GGA-PBEsol predicts that C$_2$Mn$_3$(0001) (R$\bar{3}$c) (6.6 Å film) has an E$_{surf}$ of 2.95 J/m2.
WC+SOC gives HfSbTe(100) (Immm) (9.6 Å film) an average DOS within approximately ±0.2 eV of the Fermi level of 0.291 states/eV per atom.
r2SCAN+rVV10 gives SSc$_2$Se(11$\bar{2}$0) (R3m) (9.1 Å film) an E$_{surf}$ of 1.37 J/m2.
r2SCAN-L gives Sn-site Sb (site 1 of 8) in AuCuSn$_2$ (P3m1) (1 in 24) (remark: doubtful: it includes the strain energy of another functional's geometry) a ΔE$_{sub}$ of 0.18 eV.
rMS-RPBEl predicts that N substituting for O in RaB2SnO6 (R-3) (1 in 18) has a calculated largest energy gap near the Fermi level of 1.996 eV and a calculated HOMO-LUMO gap of 1.996 eV.
optB88-vdW gives CPRu$_2$Y (Cmcm) an average DOS within approximately ±0.2 eV of the Fermi level of 0.328 states/eV per atom.
DD-r2SCANH predicts that a neutral Y vacancy defect in AgSSrTe$_2$Y (Cmcm) (36-atom cell) (remark: doubtful: the cell, or its vacuum, may be too small for this result) has a calculated largest energy gap near the Fermi level of 1.178 eV, a net μ$_{spin}$ per cell of 1 Bohr magnetons and a max. atomic spin moment m$_s$ of 0.138 Bohr magnetons.
HISS predicts that AsAuC$_2$Ta$_4$(11$\bar{2}$0) (P$\bar{6}$m2) (8.1 Å film) has a calculated VBM–CBM gap of 0.00 eV.
r2SCAN0 gives O-site Se (site 1 of 3) in keatite (O$_2$Si) (1 in 24) a calculated largest energy gap near the Fermi level of 6.491 eV and a calculated HOMO-LUMO gap of 6.491 eV. In experiments on undoped O2Si (amorphous, fused silica), the band gap is 9.0 eV (298 K).
r²SCAN predicts that N-site C (site 1 of 3) in Al$_5$InN$_3$P$_3$ (P3m1) (1 in 12) has an average DOS within approximately ±0.4 eV of the Fermi level of 0.043 states/eV per atom.
GGA-PBEsol predicts that a neutral Pd-on-Al antisite (14-fold site) in Al$_3$CuPd$_4$ (P4/mmm) (32-atom cell) has an average DOS within approximately ±0.4 eV of the Fermi level of 0.355 states/eV per atom.
MS-PBEl gives a neutral Sr interstitial in Ga$_4$IrRu$_2$Sr (R$\bar{3}$m) (32-atom cell, from the pure elements) (remark: doubtful: it includes the strain energy of another functional's geometry) an energy of formation of 4.04 eV.
HISS gives Co$_4$CuFePdPt$_5$ (Pm) (remark: doubtful: the cell isn't fully relaxed) a cell volume per atom of 14.2 Å3/atom.
vdW-DF3-opt1 gives the (110) surface of ScZrRuAg (P4mm) (4.5 Å film) a WF of 3.83 eV.
HSE06 gives CaLaSi$_2$(001) (Cmcm) (9.8 Å film) (remark: doubtful: it includes the strain energy of another functional's geometry) an E$_{surf}$ of 1.02 J/m2.
HSE06 predicts that CuLa$_6$Se$_5$(010) (C2/m) (19.1 Å film) has a WF of 2.60 eV.